Cs3RbPd2Te2Se2 (P1, #1) / HSE06 (remark: doubtful: it includes the strain energy of another functional's geometry) / energy of mixing from Cs3RbPd2Te4 and Cs3RbPd2Se4 in the C2 structure 14.55 meV/atom